{"compound": "Ba3Yb2O5Te", "space_group": "P4/mmm, tetragonal", "method": "r2SCAN", "hole effective mass mh* in the (001) plane [m_0]": 0.72}
{"compound": "Ag2InGaTe4", "space_group": "I-4, tetragonal", "method": "r²SCAN+rVV10", "hole effective mass mh* in the (001) plane [m_0]": 0.55, "mh* (∥ c) [m_0]": 0.38}
{"compound": "Cs3LaF6", "space_group": "C2/m, monoclinic", "method": "r2SCAN", "m* of holes at 3° from the normal to (100) [m_0]": 2.1, "hole eff. mass (3° from c) [m_0]": 8.1, "mh* (∥ b) [m_0]": 8.7}
{"compound": "ThSe3", "space_group": "P2_1/m, monoclinic", "method": "r²SCAN+rVV10", "hole eff. mass (5° from a) [m_0]": 1.6, "mh* (∥ b) [m_0]": 2.4, "hole eff. mass (5° from ab-plane normal) [m_0]": 8.0}
{"compound": "BaPd3F9", "space_group": "C2221", "method": "r2SCAN", "mh* (∥ c) [m_0]": 10}
{"compound": "BaSr2Al2P4", "space_group": "C2/m, monoclinic", "method": "r²SCAN+rVV10", "hole eff. mass (10° from c) [m_0]": 0.37, "mh* (∥ b) [m_0]": 0.52, "m* of holes at 10° from the normal to (100) [m_0]": 1.2}
{"compound": "Rb2ErPuTe4", "space_group": "P2/m, monoclinic", "method": "r²SCAN+rVV10", "hole eff. mass (3° from a) [m_0]": 0.51, "mh* (∥ b) [m_0]": 2.1, "hole eff. mass (3° from ab-plane normal) [m_0]": 6.3}
{"compound": "SrGaF5", "space_group": "P2_12_12_1, orthorhombic", "method": "r2SCAN", "hole mass along the a-axis [m_0]": 4.9, "mh* (∥ b) [m_0]": 9.2, "mh* (∥ c) [m_0]": 16}